First-principles data

Ga₂ZnSc₃ (P3̄m1), Pb at the Ga position (site 2 of 3), 1 in 12 / vdW-DF3-opt1 (remark: doubtful: it includes the strain energy of another functional's geometry) / substitution energy: 0.76 eV
K2MnI5 (I4mm), (100) surface, 12.5 Å film / r2SCAN+rVV10 / electron affinity: 5.66 eV
Rh₂MnSb (I4/mmm) / GGA-PBEsol / lowest optical phonon at the zone centre (negative if imaginary): 100.5 cm⁻¹
RuSe₂ (C2/m) / r2SCAN+D3(BJ) / computed band gap: 0.00 eV [lab value: RuSe2 (Pa-3): band gap = 0.9 eV]
β-HfMo2O8 (C2/c), Ta substituting for Hf, 1 in 4 / vdW-DF2 (remark: doubtful: the moment doesn't fit the electron count, so bands are partly filled on this k-mesh) / net spin moment of the cell: 0.897 μB / largest spin moment on one atom: 0.252 μB
RhNiF₆ (P312), neutral F vacancy defect, 24-atom cell / HSE12s (remark: doubtful) / computed widest gap near the Fermi level: 1.773 eV / computed gap between filled and empty levels: 1.334 eV / net spin moment of the cell: 6 μB / largest spin moment on one atom: 1.823 μB
InNiCoSb (P2₁) / GGA-PBEsol / volume: 15.5 Å³ per atom
SnInPt₄Ba₂ (P3̄m1), (101̄0)-oriented surface, 8.0 Å film / r²SCAN / mean distance to the nearest neighbour: 2.766 Å / distance between the film's outermost nuclei: 6.407 Å / shortest distance between two atoms: 2.619 Å